Relaxed structures from a DFT study of the reaction Ge-H* + Ti(OiPr)4 → Ge-Ti(OiPr)3* + iPrOH (ligand exchange on a hydrogen-ended surface) on Ge(100)-(2×1), with one H on each dimer atom

They can include metastable forms and reference structures, such as a clean host or a free molecule. Learned potentials proposed many of the starting structures, and made any amorphous part.

A slab (C9Ge56H44O3Ti), relaxed in r2SCAN+rVV10 with the first 32 atoms held:
113
Lattice="11.3135 0 0 0 11.3135 0 0 0 32.5" pbc="T T F"
H 3.677 0.848 6.007
H 9.331 0.846 6
H 4.808 1.98 6.007
H 10.467 1.982 6
H 0.846 3.674 6
H 6.505 3.677 6.007
H 1.982 4.811 6
H 7.637 4.808 6.007
H 3.674 6.503 6
H 9.334 6.505 6.007
H 4.811 7.639 6
H 10.465 7.637 6.007
H 0.848 9.334 6.007
H 6.503 9.331 6
H 1.98 10.465 6.007
H 7.639 10.467 6
Ge 2.828 0 6.937
Ge 8.485 0 6.937
Ge 0 2.828 6.937
Ge 5.657 2.828 6.937
Ge 2.828 5.657 6.937
Ge 8.485 5.657 6.937
Ge 0 8.485 6.937
Ge 5.657 8.485 6.937
Ge 1.414 1.414 8.352
Ge 7.071 1.414 8.352
Ge 4.243 4.243 8.352
Ge 9.899 4.243 8.352
Ge 1.414 7.071 8.352
Ge 7.071 7.071 8.352
Ge 4.243 9.899 8.352
Ge 9.899 9.899 8.352
Ge 11.294 0.022 9.76
Ge 2.805 2.85 9.757
Ge 8.508 2.805 9.757
Ge 0.021 5.636 9.756
Ge 5.635 5.681 9.758
Ge 2.849 8.464 9.76
Ge 8.462 8.507 9.758
Ge 5.681 11.289 9.756
Ge 4.243 1.41 11.079
Ge 7.074 4.245 11.08
Ge 9.898 7.071 11.083
Ge 1.413 9.899 11.09
Ge 1.413 4.243 11.25
Ge 9.901 1.414 11.255
Ge 4.244 7.074 11.256
Ge 7.07 9.898 11.254
Ge 5.653 2.831 12.432
Ge 8.49 5.654 12.445
Ge 11.302 8.488 12.449
Ge 2.837 11.309 12.449
Ge 0 2.833 12.713
Ge 2.823 5.659 12.708
Ge 5.665 8.479 12.719
Ge 8.49 11.307 12.712
Ge 1.5 1.334 13.994
Ge 6.991 1.498 13.981
Ge 4.325 4.165 13.991
Ge 9.825 4.336 14.01
Ge 7.19 7.009 14.003
Ge 1.316 7.147 13.996
Ge 9.955 9.794 14.02
Ge 4.17 9.976 14.015
Ge 7.949 3.361 15.239
Ge 6.196 5.136 15.231
Ge 2.283 9.012 15.244
Ge 0.526 10.782 15.239
Ge 5.135 0.545 15.251
Ge 3.362 2.303 15.252
Ge 10.748 6.23 15.266
Ge 8.963 8.005 15.387
H 5.54 0.208 16.696
H 2.992 2.678 16.701
H 8.298 2.971 16.689
H 5.821 5.471 16.685
H 11.187 5.811 16.687
H 2.617 8.629 16.699
H 0.208 11.165 16.696
H 9.182 0.276 17.188
H 4.709 9.371 17.416
Ti 8.25 8.284 17.883
O 6.63 9.011 17.921
H 9.196 4.805 18.03
H 4.918 6.965 17.96
C 8.963 0.377 18.253
C 5.268 9.066 18.309
H 7.889 0.233 18.399
O 8.319 6.588 18.399
H 9.224 1.393 18.558
O 9.488 9.361 18.588
H 6.859 4.447 18.775
C 4.791 7.698 18.757
C 8.807 5.358 18.897
H 10.822 10.844 18.917
H 3.733 7.735 19.026
H 5.485 11.084 19.044
C 9.748 10.673 19.062
H 10.731 6.191 19.396
C 5.102 10.122 19.386
C 7.657 4.579 19.507
H 5.362 7.365 19.628
H 4.046 10.241 19.637
H 7.995 3.594 19.833
C 9.938 5.615 19.875
H 10.359 4.672 20.229
H 5.643 9.828 20.289
H 7.255 5.113 20.371
C 9.423 10.739 20.544
H 9.57 6.178 20.736
H 8.354 10.571 20.698
H 9.681 0.407 20.948
H 9.98 9.979 21.093

A slab (C9Ge56H44O3Ti), relaxed in r2SCAN+rVV10 with the first 32 atoms held:
113
Lattice="11.3135 0 0 0 11.3135 0 0 0 32.5" pbc="T T F"
H 3.677 0.849 6.007
H 9.331 0.846 6
H 4.808 1.98 6.007
H 10.467 1.982 6
H 0.846 3.674 6
H 6.505 3.677 6.007
H 1.982 4.811 6
H 7.637 4.808 6.007
H 3.674 6.503 6
H 9.334 6.505 6.007
H 4.811 7.639 6
H 10.465 7.637 6.007
H 0.849 9.334 6.007
H 6.503 9.331 6
H 1.98 10.465 6.007
H 7.639 10.467 6
Ge 2.828 0 6.937
Ge 8.485 0 6.937
Ge 0 2.828 6.937
Ge 5.657 2.828 6.937
Ge 2.828 5.657 6.937
Ge 8.485 5.657 6.937
Ge 0 8.485 6.937
Ge 5.657 8.485 6.937
Ge 1.414 1.414 8.352
Ge 7.071 1.414 8.352
Ge 4.243 4.243 8.352
Ge 9.899 4.243 8.352
Ge 1.414 7.071 8.352
Ge 7.071 7.071 8.352
Ge 4.243 9.899 8.352
Ge 9.899 9.899 8.352
Ge 11.294 0.022 9.759
Ge 8.507 2.806 9.758
Ge 2.804 2.851 9.757
Ge 0.02 5.637 9.756
Ge 5.634 5.681 9.758
Ge 2.85 8.464 9.76
Ge 8.462 8.506 9.759
Ge 5.681 11.288 9.755
Ge 4.241 1.41 11.074
Ge 7.073 4.247 11.081
Ge 9.897 7.069 11.086
Ge 1.411 9.897 11.089
Ge 9.9 1.413 11.253
Ge 1.412 4.247 11.25
Ge 4.245 7.075 11.257
Ge 7.067 9.895 11.254
Ge 5.65 2.832 12.426
Ge 2.836 11.309 12.445
Ge 8.487 5.655 12.452
Ge 11.303 8.485 12.451
Ge 11.311 2.836 12.71
Ge 2.824 5.663 12.711
Ge 5.665 8.477 12.726
Ge 8.487 11.306 12.708
Ge 1.5 1.339 13.986
Ge 6.986 1.498 13.97
Ge 4.327 4.166 13.988
Ge 9.824 4.333 14.015
Ge 7.192 7.01 14.018
Ge 1.319 7.151 14.005
Ge 9.953 9.794 14.015
Ge 4.164 9.978 14.015
Ge 5.132 0.549 15.245
Ge 3.36 2.305 15.248
Ge 7.946 3.349 15.24
Ge 6.194 5.131 15.239
Ge 0.515 10.795 15.229
Ge 10.75 6.227 15.268
Ge 2.277 9.025 15.256
Ge 8.973 8.01 15.397
H 5.542 0.214 16.689
H 2.986 2.677 16.696
H 8.3 2.924 16.68
H 5.796 5.465 16.687
H 11.185 5.81 16.692
H 2.624 8.65 16.713
H 0.159 11.2 16.671
H 4.867 9.325 17.411
Ti 8.315 8.162 17.921
H 9.174 4.685 17.961
O 6.761 9.016 18.049
H 5.079 6.953 18.118
H 9.923 0.269 18.337
O 8.202 6.428 18.288
C 5.376 9.079 18.352
H 0.726 10.122 18.61
H 6.842 4.221 18.668
C 8.743 5.227 18.813
O 9.651 8.955 18.788
C 4.881 7.735 18.852
H 3.805 7.774 19.033
H 5.537 11.138 18.981
H 10.616 6.156 19.34
C 9.622 11.291 19.346
C 7.62 4.401 19.411
C 5.139 10.194 19.355
H 8.532 11.281 19.392
H 4.069 10.316 19.534
C 0.385 9.861 19.613
C 10.182 9.919 19.681
H 8.002 3.437 19.753
C 9.843 5.546 19.808
H 5.384 7.47 19.785
H 0.738 8.856 19.849
H 9.996 0.725 20.049
H 10.3 4.626 20.176
H 7.178 4.925 20.262
H 5.627 9.957 20.304
H 0.824 10.562 20.326
H 9.433 6.096 20.659
H 9.856 9.632 20.69

A slab (C12Ge56H52O4Ti), relaxed in r2SCAN+rVV10 with the first 32 atoms held:
125
Lattice="11.3135 0 0 0 11.3135 0 0 0 32.5" pbc="T T F"
H 3.677 0.849 6.007
H 9.331 0.846 6
H 4.808 1.98 6.007
H 10.467 1.982 6
H 0.846 3.674 6
H 6.505 3.677 6.007
H 1.982 4.811 6
H 7.637 4.808 6.007
H 3.674 6.503 6
H 9.334 6.505 6.007
H 4.811 7.639 6
H 10.465 7.637 6.007
H 0.849 9.334 6.007
H 6.503 9.331 6
H 1.98 10.465 6.007
H 7.639 10.467 6
Ge 2.828 0 6.937
Ge 8.485 0 6.937
Ge 0 2.828 6.937
Ge 5.657 2.828 6.937
Ge 2.828 5.657 6.937
Ge 8.485 5.657 6.937
Ge 0 8.485 6.937
Ge 5.657 8.485 6.937
Ge 1.414 1.414 8.352
Ge 7.071 1.414 8.352
Ge 4.243 4.243 8.352
Ge 9.899 4.243 8.352
Ge 1.414 7.071 8.352
Ge 7.071 7.071 8.352
Ge 4.243 9.899 8.352
Ge 9.899 9.899 8.352
Ge 11.292 0.022 9.757
Ge 2.806 2.85 9.756
Ge 8.507 2.805 9.758
Ge 0.022 5.637 9.757
Ge 5.636 5.68 9.758
Ge 2.85 8.463 9.759
Ge 8.462 8.507 9.757
Ge 5.681 11.29 9.757
Ge 4.245 1.414 11.079
Ge 7.072 4.243 11.083
Ge 9.897 7.073 11.083
Ge 1.412 9.9 11.085
Ge 1.416 4.245 11.249
Ge 9.897 1.41 11.254
Ge 4.246 7.073 11.254
Ge 7.07 9.896 11.255
Ge 5.654 2.831 12.441
Ge 8.487 5.656 12.445
Ge 11.303 8.493 12.447
Ge 2.836 11.309 12.442
Ge 0 2.83 12.702
Ge 2.832 5.659 12.709
Ge 5.66 8.483 12.721
Ge 8.483 11.308 12.717
Ge 1.5 1.338 13.982
Ge 6.984 1.494 13.994
Ge 4.329 4.166 14.003
Ge 9.822 4.321 13.998
Ge 7.159 6.984 14.009
Ge 1.329 7.154 13.986
Ge 9.971 9.814 14.023
Ge 4.163 9.981 14.013
Ge 7.956 3.351 15.246
Ge 2.281 9.02 15.246
Ge 0.536 10.796 15.243
Ge 5.118 0.546 15.258
Ge 3.351 2.306 15.253
Ge 6.196 5.121 15.265
Ge 10.795 6.182 15.254
Ge 9.023 7.933 15.276
H 5.491 0.196 16.704
H 2.968 2.677 16.697
H 8.342 2.949 16.678
H 5.835 5.496 16.709
H 11.198 5.815 16.69
H 8.642 8.262 16.726
H 2.608 8.645 16.7
H 0.208 11.195 16.691
H 9.026 0.505 17.046
H 7.85 10.49 17.095
H 4.882 8.188 17.17
H 8.729 5.249 17.679
C 8.456 11.161 17.709
H 10.072 9.777 17.984
H 7.782 0.463 18.311
C 5.051 8.113 18.256
H 4.356 6.065 18.352
O 6.408 7.756 18.43
H 5.479 10.211 18.524
C 9.387 10.369 18.611
H 10.071 3.428 18.673
H 3.104 7.273 18.681
H 3.763 9.799 18.688
H 10.941 4.967 18.818
C 8.791 5.162 18.777
C 4.157 7.026 18.829
H 10.822 0.641 18.925
H 7.468 3.45 18.85
C 4.781 9.463 18.9
H 6.649 5.012 19.026
C 10.06 4.414 19.144
C 7.548 4.449 19.286
O 8.858 6.474 19.303
O 8.637 9.481 19.409
C 10.208 11.272 19.517
Ti 7.783 7.901 19.59
H 4.341 6.928 19.902
H 4.906 9.388 19.984
H 9.545 0.548 20.154
H 10.116 4.282 20.227
H 10.863 10.678 20.156
H 7.599 4.346 20.373
O 7.09 7.843 21.258
H 6.159 6.043 21.594
C 6.63 6.856 22.167
H 8.555 5.887 22.254
H 4.758 7.883 22.486
C 7.81 6.295 22.94
C 5.586 7.485 23.073
H 8.28 7.087 23.527
H 7.487 5.502 23.618
H 6.032 8.304 23.64
H 5.191 6.748 23.775

A slab (C12Ge56H52O4Ti), relaxed in r2SCAN+rVV10 with the first 32 atoms held:
125
Lattice="11.3135 0 0 0 11.3135 0 0 0 32.5" pbc="T T F"
H 3.677 0.849 6.007
H 9.331 0.846 6
H 4.808 1.98 6.007
H 10.467 1.982 6
H 0.846 3.674 6
H 6.505 3.677 6.007
H 1.982 4.811 6
H 7.637 4.808 6.007
H 3.674 6.503 6
H 9.334 6.505 6.007
H 4.811 7.639 6
H 10.465 7.637 6.007
H 0.849 9.334 6.007
H 6.503 9.331 6
H 1.98 10.465 6.007
H 7.639 10.467 6
Ge 2.828 0 6.937
Ge 8.485 0 6.937
Ge 0 2.828 6.937
Ge 5.657 2.828 6.937
Ge 2.828 5.657 6.937
Ge 8.485 5.657 6.937
Ge 0 8.485 6.937
Ge 5.657 8.485 6.937
Ge 1.414 1.414 8.352
Ge 7.071 1.414 8.352
Ge 4.243 4.243 8.352
Ge 9.899 4.243 8.352
Ge 1.414 7.071 8.352
Ge 7.071 7.071 8.352
Ge 4.243 9.899 8.352
Ge 9.899 9.899 8.352
Ge 11.291 0.022 9.757
Ge 8.506 2.805 9.758
Ge 2.807 2.85 9.756
Ge 0.022 5.637 9.757
Ge 5.636 5.679 9.758
Ge 2.849 8.463 9.759
Ge 8.461 8.508 9.757
Ge 5.681 11.29 9.757
Ge 4.246 1.415 11.079
Ge 7.072 4.243 11.084
Ge 9.897 7.073 11.082
Ge 1.411 9.9 11.085
Ge 1.416 4.245 11.249
Ge 9.896 1.41 11.254
Ge 4.246 7.073 11.254
Ge 7.07 9.898 11.255
Ge 5.655 2.829 12.444
Ge 8.487 5.657 12.444
Ge 11.302 8.492 12.447
Ge 2.836 11.311 12.439
Ge 0 2.83 12.702
Ge 2.832 5.658 12.709
Ge 5.66 8.484 12.72
Ge 8.482 11.309 12.719
Ge 1.501 1.339 13.981
Ge 6.984 1.495 14.001
Ge 4.328 4.165 14.004
Ge 9.822 4.323 13.997
Ge 7.16 6.987 14.007
Ge 1.329 7.154 13.985
Ge 9.97 9.813 14.023
Ge 4.162 9.982 14.009
Ge 7.958 3.356 15.249
Ge 2.28 9.022 15.243
Ge 0.536 10.797 15.24
Ge 5.116 0.542 15.261
Ge 3.351 2.305 15.255
Ge 6.196 5.124 15.262
Ge 10.796 6.182 15.253
Ge 9.023 7.933 15.278
H 5.481 0.181 16.708
H 2.965 2.676 16.698
H 8.345 2.965 16.684
H 5.835 5.501 16.706
H 11.199 5.81 16.688
H 8.642 8.255 16.73
H 2.609 8.652 16.697
H 0.208 11.195 16.687
H 8.927 0.447 16.956
H 4.887 8.411 17.228
H 7.778 10.422 17.151
H 8.671 5.399 17.7
C 8.4 11.141 17.688
H 10.07 9.824 17.975
H 7.745 0.473 18.279
H 4.37 6.218 18.254
C 5.03 8.278 18.312
O 6.393 7.948 18.499
C 9.386 10.424 18.596
H 9.985 3.535 18.659
H 3.096 7.377 18.664
H 5.394 10.369 18.705
H 10.772 0.761 18.783
H 7.368 3.596 18.795
H 10.871 5.06 18.847
C 8.724 5.282 18.796
C 4.153 7.138 18.799
H 3.687 9.901 18.801
H 6.581 5.164 19.046
C 4.708 9.582 19.023
C 9.982 4.509 19.153
C 7.468 4.572 19.276
C 10.205 0.084 19.427
O 8.805 6.578 19.359
O 8.698 9.553 19.463
Ti 7.76 8.02 19.671
H 4.335 6.965 19.863
H 9.543 0.68 20.06
H 4.808 9.45 20.103
H 10.904 10.859 20.068
H 10.028 4.352 20.233
H 7.519 4.418 20.357
O 7.108 8.001 21.347
H 5.882 5.694 21.919
H 8.437 5.837 22.224
H 4.878 7.067 22.414
C 7.003 7.395 22.617
C 5.777 6.497 22.652
C 8.28 6.642 22.945
H 9.14 7.312 22.9
H 6.87 8.208 23.345
H 5.653 6.051 23.64
H 8.227 6.21 23.946

A slab (C12Ge56H52O4Ti), relaxed in r2SCAN+rVV10 with the first 32 atoms held:
125
Lattice="11.3135 0 0 0 11.3135 0 0 0 32.5" pbc="T T F"
H 3.677 0.849 6.007
H 9.331 0.846 6
H 4.808 1.98 6.007
H 10.467 1.982 6
H 0.846 3.674 6
H 6.505 3.677 6.007
H 1.982 4.811 6
H 7.637 4.808 6.007
H 3.674 6.503 6
H 9.334 6.505 6.007
H 4.811 7.639 6
H 10.465 7.637 6.007
H 0.849 9.334 6.007
H 6.503 9.331 6
H 1.98 10.465 6.007
H 7.639 10.467 6
Ge 2.828 0 6.937
Ge 8.485 0 6.937
Ge 0 2.828 6.937
Ge 5.657 2.828 6.937
Ge 2.828 5.657 6.937
Ge 8.485 5.657 6.937
Ge 0 8.485 6.937
Ge 5.657 8.485 6.937
Ge 1.414 1.414 8.352
Ge 7.071 1.414 8.352
Ge 4.243 4.243 8.352
Ge 9.899 4.243 8.352
Ge 1.414 7.071 8.352
Ge 7.071 7.071 8.352
Ge 4.243 9.899 8.352
Ge 9.899 9.899 8.352
Ge 11.291 0.021 9.757
Ge 8.507 2.805 9.757
Ge 2.806 2.853 9.756
Ge 0.021 5.637 9.759
Ge 5.633 5.679 9.756
Ge 2.85 8.463 9.758
Ge 8.466 8.506 9.758
Ge 5.682 11.29 9.757
Ge 4.244 1.415 11.076
Ge 7.069 4.242 11.079
Ge 9.901 7.074 11.09
Ge 1.411 9.897 11.083
Ge 9.898 1.411 11.253
Ge 1.413 4.244 11.253
Ge 4.242 7.071 11.253
Ge 7.075 9.898 11.254
Ge 2.828 0.004 12.432
Ge 5.657 2.826 12.44
Ge 8.479 5.656 12.441
Ge 0.002 8.488 12.459
Ge -0.001 2.826 12.708
Ge 2.826 5.66 12.714
Ge 5.659 8.485 12.71
Ge 8.491 11.308 12.719
Ge 1.494 1.326 13.991
Ge 6.987 1.493 13.999
Ge 4.324 4.159 13.995
Ge 9.816 4.326 13.991
Ge 7.157 6.991 14.005
Ge 1.335 7.154 14.017
Ge 9.99 9.821 14.025
Ge 4.155 9.982 13.984
Ge 5.115 0.53 15.245
Ge 3.353 2.298 15.248
Ge 7.954 3.357 15.251
Ge 6.186 5.123 15.255
Ge 10.78 6.18 15.261
Ge 9.021 7.95 15.268
Ge 2.303 9.026 15.262
Ge 0.543 10.791 15.278
H 5.474 0.147 16.691
H 2.979 2.673 16.695
H 8.331 2.967 16.691
H 5.79 5.492 16.699
H 11.146 5.753 16.688
H 8.632 8.332 16.703
H 2.732 8.668 16.692
H 0.201 11.188 16.717
H 8.833 0.261 17.156
H 1.834 6.76 17.831
H 9.054 5.35 18.076
H 7.296 7.087 18.071
C 8.936 0.012 18.225
H 7.147 10.116 18.254
O 9.798 10.211 18.304
O 0.285 7.921 18.423
H 10.541 1.428 18.518
H 7.506 4.657 18.589
H 6.88 0.502 18.678
C 1.367 7.076 18.775
C 7.567 10.974 18.783
C 9.567 1.19 18.95
H 8.93 2.075 18.88
H 0.138 5.301 18.901
C 8.295 5.362 18.862
C 7.728 6.761 19.029
H 2.709 8.743 19.055
Ti 10.196 8.726 19.252
O 8.764 7.656 19.357
C 0.864 5.842 19.509
C 2.383 7.853 19.596
H 1.691 5.168 19.742
H 8.757 5.029 19.794
H 5.82 6.166 19.838
H 3.258 7.236 19.811
H 7.648 10.721 19.843
H 9.709 0.941 20.005
C 6.65 6.827 20.098
H 6.266 7.844 20.192
H 0.381 6.133 20.446
H 1.935 8.17 20.541
O 10.647 9.153 20.946
H 7.054 6.514 21.063
H 8.137 9.062 21.885
H 9.633 6.994 22.144
H 8.836 10.673 22.14
C 10.248 9.048 22.298
C 8.857 9.635 22.475
H 0.014 7.206 22.625
C 10.316 7.598 22.747
H 10.964 9.64 22.884
H 8.553 9.603 23.523
H 10.033 7.502 23.797

A slab (C12Ge56H52O4Ti), relaxed in r2SCAN+rVV10 with the first 32 atoms held:
125
Lattice="11.3135 0 0 0 11.3135 0 0 0 32.5" pbc="T T F"
H 3.677 0.848 6.007
H 9.331 0.846 6
H 4.808 1.98 6.007
H 10.467 1.982 6
H 0.846 3.674 6
H 6.505 3.677 6.007
H 1.982 4.811 6
H 7.637 4.808 6.007
H 3.674 6.503 6
H 9.334 6.505 6.007
H 4.811 7.639 6
H 10.465 7.637 6.007
H 0.848 9.334 6.007
H 6.503 9.331 6
H 1.98 10.465 6.007
H 7.639 10.467 6
Ge 2.828 0 6.937
Ge 8.485 0 6.937
Ge 0 2.828 6.937
Ge 5.657 2.828 6.937
Ge 2.828 5.657 6.937
Ge 8.485 5.657 6.937
Ge 0 8.485 6.937
Ge 5.657 8.485 6.937
Ge 1.414 1.414 8.352
Ge 7.071 1.414 8.352
Ge 4.243 4.243 8.352
Ge 9.899 4.243 8.352
Ge 1.414 7.071 8.352
Ge 7.071 7.071 8.352
Ge 4.243 9.899 8.352
Ge 9.899 9.899 8.352
Ge 11.291 0.023 9.757
Ge 8.507 2.807 9.758
Ge 2.804 2.851 9.756
Ge 0.02 5.636 9.759
Ge 5.636 5.68 9.758
Ge 2.852 8.463 9.758
Ge 8.463 8.505 9.759
Ge 5.68 11.288 9.757
Ge 4.241 1.412 11.076
Ge 7.074 4.246 11.083
Ge 9.896 7.069 11.09
Ge 1.415 9.901 11.08
Ge 9.899 1.414 11.252
Ge 1.414 4.245 11.253
Ge 4.245 7.073 11.255
Ge 7.07 9.894 11.255
Ge 5.653 2.829 12.43
Ge -0.001 8.491 12.442
Ge 2.832 11.312 12.442
Ge 8.482 5.656 12.458
Ge 11.311 2.832 12.711
Ge 2.83 5.659 12.709
Ge 5.661 8.479 12.723
Ge 8.485 11.31 12.708
Ge 1.497 1.335 13.992
Ge 6.988 1.5 13.98
Ge 4.331 4.163 13.991
Ge 9.819 4.322 14.013
Ge 7.15 6.979 14.026
Ge 1.329 7.155 13.993
Ge 9.975 9.813 14.004
Ge 4.162 9.983 14.006
Ge 5.127 0.545 15.246
Ge 3.358 2.305 15.247
Ge 7.948 3.35 15.255
Ge 6.184 5.109 15.276
Ge 10.79 6.189 15.263
Ge 9.019 7.948 15.271
Ge 2.291 9.021 15.254
Ge 0.528 10.79 15.251
H 5.514 0.196 16.691
H 2.982 2.68 16.693
H 8.31 2.921 16.685
H 5.794 5.442 16.718
H 11.219 5.821 16.689
H 8.639 8.338 16.705
H 2.664 8.648 16.7
H 0.159 11.189 16.694
H 5.175 8.024 17.112
H 10.129 3.945 17.872
H 0.106 7.985 18.063
H 9.755 9.813 18.065
C 5.427 7.946 18.183
H 6.444 9.849 18.245
O 6.634 7.221 18.263
O 8.993 5.521 18.437
H 4.208 6.187 18.467
H 0.865 9.503 18.573
H 4.711 9.942 18.606
C 5.616 9.345 18.745
C 9.803 4.418 18.809
H 3.373 7.71 18.821
C 0.128 8.745 18.848
C 4.326 7.182 18.899
H 8.105 3.107 19.046
H 0.286 5.61 18.973
C 10.068 9.369 19.021
Ti 8.117 6.895 19.24
O 9.131 8.37 19.355
C 8.985 3.42 19.611
C 11.03 4.895 19.569
H 9.581 2.535 19.844
H 0.368 4.054 19.816
H 0.444 8.269 19.78
H 5.838 9.293 19.814
H 10.737 11.254 19.827
H 4.582 7.071 19.956
C 10.049 10.448 20.09
H 9.047 10.867 20.192
H 8.65 3.876 20.546
H 10.729 5.384 20.499
O 7.671 6.437 20.925
H 10.353 10.032 21.054
H 7.765 8.945 21.863
H 6.138 8.271 22.081
H 9.806 7.42 22.198
C 7.738 6.836 22.281
C 7.168 8.235 22.44
H 9.551 5.726 22.66
H 7.116 6.129 22.848
C 9.172 6.742 22.775
H 7.179 8.541 23.489
H 9.237 7.018 23.83

A slab (C9Ge56H44O3Ti), relaxed in r2SCAN+rVV10 with the first 32 atoms held:
113
Lattice="11.3135 0 0 0 11.3135 0 0 0 32.5" pbc="T T F"
H 3.677 0.849 6.007
H 9.331 0.846 6
H 4.808 1.98 6.007
H 10.467 1.982 6
H 0.846 3.674 6
H 6.505 3.677 6.007
H 1.982 4.811 6
H 7.637 4.808 6.007
H 3.674 6.503 6
H 9.334 6.505 6.007
H 4.811 7.639 6
H 10.465 7.637 6.007
H 0.849 9.334 6.007
H 6.503 9.331 6
H 1.98 10.465 6.007
H 7.639 10.467 6
Ge 2.828 0 6.937
Ge 8.485 0 6.937
Ge 0 2.828 6.937
Ge 5.657 2.828 6.937
Ge 2.828 5.657 6.937
Ge 8.485 5.657 6.937
Ge 0 8.485 6.937
Ge 5.657 8.485 6.937
Ge 1.414 1.414 8.352
Ge 7.071 1.414 8.352
Ge 4.243 4.243 8.352
Ge 9.899 4.243 8.352
Ge 1.414 7.071 8.352
Ge 7.071 7.071 8.352
Ge 4.243 9.899 8.352
Ge 9.899 9.899 8.352
Ge 11.294 0.022 9.759
Ge 8.508 2.806 9.757
Ge 2.804 2.85 9.757
Ge 0.021 5.637 9.756
Ge 5.634 5.681 9.758
Ge 2.85 8.464 9.76
Ge 8.462 8.506 9.758
Ge 5.681 11.289 9.755
Ge 4.242 1.41 11.076
Ge 7.073 4.246 11.08
Ge 9.897 7.069 11.085
Ge 1.413 9.898 11.089
Ge 9.9 1.414 11.253
Ge 1.413 4.247 11.25
Ge 4.245 7.075 11.257
Ge 7.067 9.896 11.254
Ge 5.651 2.832 12.429
Ge 8.487 5.655 12.45
Ge 11.304 8.485 12.449
Ge 2.837 11.309 12.446
Ge 11.312 2.836 12.71
Ge 2.825 5.662 12.71
Ge 5.665 8.477 12.725
Ge 8.487 11.306 12.708
Ge 1.501 1.339 13.987
Ge 6.987 1.498 13.974
Ge 4.329 4.167 13.99
Ge 9.824 4.333 14.013
Ge 7.193 7.01 14.015
Ge 1.319 7.15 14.002
Ge 9.955 9.796 14.012
Ge 4.167 9.978 14.017
Ge 5.133 0.549 15.248
Ge 3.361 2.306 15.249
Ge 7.948 3.352 15.242
Ge 6.197 5.133 15.24
Ge 0.517 10.793 15.227
Ge 10.749 6.227 15.265
Ge 2.277 9.022 15.253
Ge 8.975 8.012 15.391
H 5.542 0.216 16.694
H 2.985 2.678 16.697
H 8.304 2.932 16.683
H 5.804 5.468 16.69
H 11.181 5.809 16.689
H 2.616 8.644 16.71
H 0.167 11.193 16.672
H 4.791 9.372 17.438
Ti 8.273 8.176 17.901
H 9.16 4.682 18.013
O 6.697 8.993 17.992
H 4.952 6.976 18.053
H 9.855 0.317 18.208
O 8.204 6.443 18.287
C 5.328 9.081 18.35
H 6.818 4.261 18.709
H 0.637 10.191 18.68
C 8.727 5.251 18.846
C 4.817 7.735 18.825
O 9.558 9.029 18.787
H 5.56 11.117 19.03
H 3.754 7.798 19.064
H 8.404 0.067 19.192
C 9.495 0.079 19.211
H 10.615 6.16 19.361
C 5.161 10.17 19.395
C 7.59 4.453 19.456
H 4.103 10.307 19.63
H 5.36 7.418 19.719
C 0.239 9.987 19.676
C 10.035 10.044 19.653
H 7.957 3.495 19.829
C 9.821 5.587 19.843
H 9.824 0.866 19.892
H 0.578 8.999 19.989
H 10.253 4.674 20.256
H 7.144 5.006 20.286
H 5.689 9.895 20.311
H 0.637 10.73 20.37
H 9.412 6.182 20.663
H 9.653 9.813 20.657
